At the PBEsol level, K4HClBr2 (P2/m) shows a static ε_r of 7.0.

According to r2SCANh, LiMgSb (P63mc) has a calculated electronic band gap of 1.91 eV.

At the rev-vdW-DF2 level, CaRh2O6 (P-31m) shows a total magnetic moment per atom of 0.21 Bohr magnetons per atom.

At the HSE06 level, Ag2MgSiS3Se (Cm) shows an E_form of -0.72 eV/atom.